{"compound": "monoclinic CaCdSi2O6", "space_group": "C2/c", "method": "PBE+D3(BJ)", "orientationally averaged effective hole mass (harmonic average) [m_0]": 2.304}
{"compound": "Ba3HfTi2O9", "space_group": "Pmm2", "system": "-1.6% uniaxial strain along [010]", "method": "DFT (PBE)", "remark": "doubtful", "orientationally averaged effective hole mass (harmonic average) [m_0]": 1.348}
{"compound": "monoclinic ScGaAl4N6", "space_group": "Cm", "method": "DFT (PBEsol)", "remark": "doubtful", "orientationally averaged effective hole mass (harmonic average) [m_0]": 0.828}
{"compound": "MgTiO3", "space_group": "R3m", "method": "mBJ", "orientationally averaged effective hole mass (harmonic average) [m_0]": 1.681}
{"compound": "triclinic Li4TeO5", "space_group": "P-1", "system": "under biaxial strain of -4.5% in the (010) plane", "method": "DFT (PBE)", "orientationally averaged effective hole mass (harmonic average) [m_0]": 2.349}
{"compound": "Pb3Hf2SnO9", "space_group": "Cm", "method": "revPBE", "remark": "doubtful", "orientationally averaged effective hole mass (harmonic average) [m_0]": 0.926}
{"compound": "rhombohedral BiFe2AlO6", "space_group": "R3", "system": "under biaxial strain of -0.8% in the (0001) plane", "method": "DFT (PBE)", "orientationally averaged effective hole mass (harmonic average) [m_0]": 1.607, "maximum spin magnetic moment on a single atom [μB]": 3.514, "energy relative to the unstrained structure [meV/atom]": 1.565, "direction-averaged in-plane stress σip (positive for tension) [GPa]": -2.464}
{"compound": "monoclinic SnSiO4", "space_group": "P2_1", "system": "under uniaxial strain of +3.6% in the [100] direction, other dimensions fixed", "method": "DFT (r2SCAN)", "orientationally averaged effective hole mass (harmonic average) [m_0]": 4.565, "energy relative to the unstrained structure [meV/atom]": 1.241, "σ (uniaxial, tension positive) [GPa]": 1.212}
{"compound": "double perovskite Cs2AgInBr6", "space_group": "Fm-3m", "method": "DFT (r2SCAN)", "remark": "doubtful", "orientationally averaged effective hole mass (harmonic average) [m_0]": 0.527}
{"compound": "tetragonal MgCu2O4", "space_group": "I4_1/a", "system": "at 6 GPa", "method": "GLLB-SC", "remark": "doubtful", "orientationally averaged effective hole mass (harmonic average) [m_0]": 2.880}
{"compound": "trigonal YInGa2O6", "space_group": "P-3m1", "method": "DFT (PBEsol)", "orientationally averaged effective hole mass (harmonic average) [m_0]": 1.953}
{"compound": "tetragonal HfZrSi2O8", "space_group": "I-4m2", "system": "under biaxial strain of -1.5% in the (110) plane", "method": "DFT (PBE)", "orientationally averaged effective hole mass (harmonic average) [m_0]": 2.156}
{"compound": "trigonal CdZnS2", "space_group": "P3m1", "method": "DFT (PBEsol)", "orientationally averaged effective hole mass (harmonic average) [m_0]": 0.383, "Voigt–Reuss–Hill shear modulus [GPa]": 23.29, "aggregate Young's modulus Y (VRH) [GPa]": 62.64, "elastic constant C11 [GPa]": 95.55, "elastic constant C12 [GPa]": 51.70}
{"compound": "zinc blende GaN", "system": "under biaxial strain of +1% in the (110) plane", "measured": "unstrained GaN (wurtzite, P63mc): hole mass 0.8 m_e (approximate)", "method": "rev-vdW-DF2", "orientationally averaged effective hole mass (harmonic average) [m_0]": 0.296, "energy relative to the unstrained structure [meV/atom]": 2.752, "direction-averaged in-plane stress σip (positive for tension) [GPa]": 3.681}
{"compound": "triclinic HfGeSi2O8", "space_group": "P1", "method": "DFT (PBE)", "orientationally averaged effective hole mass (harmonic average) [m_0]": 3.454, "relative energy vs. C222 ordering [meV/atom]": -95.34}
{"compound": "HfPtS2Se2", "system": "sheet, +0.8% biaxial strain in its plane", "method": "DFT (PBEsol)", "orientationally averaged effective hole mass (harmonic average) [m_0]": 0.317, "energy relative to the unstrained structure [meV/atom]": 1.067, "mean normal membrane stress (tension positive) [N/m]": 0.695}